According to rev-vdW-DF2, bismuth replacing tin in AuSn$_2$ [#15] (1/16 substitution) has a DOS within ~0.4 eV of E$_F$ of 0.451 states/eV per atom.
At the r2SCAN+SOC level, a neutral vacancy on the barium sublattice in BaPd$_2$PSb [#139] (30-atom simulation cell) shows a DOS within ~0.4 eV of E$_F$ of 0.442 states/eV per atom.
According to HISS, a neutral sulfur interstitial in In$_3$GaS$_4$Te$_2$ [#8] (30-atom simulation cell) has a DOS within ~0.4 eV of E$_F$ of 0.002 states/eV per atom.
At the optB88-vdW level, a neutral vacancy on the tin sublattice in La$_3$RhPt$_2$Sn$_3$ [#157] (27-atom simulation cell) shows a DOS within ~0.4 eV of E$_F$ of 0.532 states/eV per atom.